DFT results

At the MACE-MPA-0 (machine-learned potential) level, the (11-20) surface of UPt2Sn [P63/mmc] (4.1 Å film) shows a γ$_{surf}$ of 1.0 J/m².
According to DFT (LDA), a chromium-on-selenium substitution (site 2 of 2) in gamma-InSe (1 in every 14 substituted) (remark: doubtful: the run may have ended in a false, metastable or unconverged electronic or spin state) has a net magnetic moment of the simulation cell (spin only) of 0.000 μB and a maximum atom-resolved spin moment of 0.000 μB.
At the r²SCAN+D3(BJ)-ATM level, the (100) facet of InGa$_{2}$As$_{3}$ [C2, #5] (film thickness 18.4 Å) shows an E$_{vac}$ − E$_{CBM}$ of 4.0 eV.
According to r²SCAN+rVV10, the (100) surface of BeCd3S4 [I-42m] (5.6 Å film) has an IP of 6.0 eV.
According to DFT (LDA), the (110) facet of MgAgSn [F$\bar{4}$3m, #216] (film thickness 9.1 Å) has a WF of 4.5 eV.
At the DFT-r2SCAN level, an indium-on-germanium substitution in YMnGeO$_{5}$ [P$\bar{1}$, #2] (1 in every 4 substituted) shows a substitution energy of 1.7 eV.
At the DFT-PBEsol level, Ba$_{2}$ZnBi$_{2}$ [Ibam, #72] shows a formation energy from the elements of -0.8 eV/atom.
According to DFT-r2SCAN, the (010) facet of MgTi$_{5}$N$_{6}$ [C2/m, #12] (film thickness 8.9 Å) has a D(E) averaged from about 0.2 eV below to about 0.2 eV above E$_{F}$ of 0.391 states/eV per atom.
At the DFT-r2SCAN level, the (001) facet of Ti$_{3}$Zn$_{2}$N [P4$_{1}$32, #213] (film thickness 6.8 Å) shows a D(E) averaged from about 0.2 eV below to about 0.2 eV above E$_{F}$ of 0.920 states/eV per atom.
At the DFT-PBEsol level, Ba$_{2}$CuAgNi$_{2}$F$_{12}$ [C2, #5] shows a mean interatomic distance between silver and its 6 nearest neighbouring atoms of 2.289 Å and a mean interatomic distance between copper and its 6 nearest neighbouring atoms of 2.045 Å.
At the DFT-HSE06 level, the (110) facet of Au$_{3}$Sn$_{2}$Ge$_{2}$ [C2/m, #12] (film thickness 11.3 Å) shows a D(E) averaged from about 0.2 eV below to about 0.2 eV above E$_{F}$ of 0.301 states/eV per atom.
According to DFT-r2SCAN, a copper-on-silver substitution in SrAg$_{2}$Al$_{5}$ [Immm, #71] (1 in every 8 substituted) has a D(E) averaged from about 0.4 eV below to about 0.4 eV above E$_{F}$ of 0.271 states/eV per atom.